HISS gives the Al_Ga defect near the Al2O3-on-GaN(0001) interface (GaN (0001) Ga-face against Al2O3, interface 1, 0.8 Å into GaN, site bonded to 3 N + 1 O) (remark: one site in one model; shallow levels aren't counted) a stable charge state q for EF anywhere in the GaN band gap of 0.00 e.